Calculated properties

isolated system of two neutral technetium atoms, lowest electronic state found, head-on collision, by centre-of-mass energy / scalar-relativistic CCSD(T) (remark: not checked against measurements) / internuclear separation at closest approach for E = 1 eV 1.630 Å / internuclear separation at closest approach for E = 30 eV 1.323 Å / internuclear separation at closest approach for E = 100 eV 1.111 Å / internuclear separation at closest approach for E = 300 eV 0.904 Å / internuclear separation at closest approach for E = 1000 eV 0.679 Å / internuclear separation at closest approach for E = 3000 eV 0.4814 Å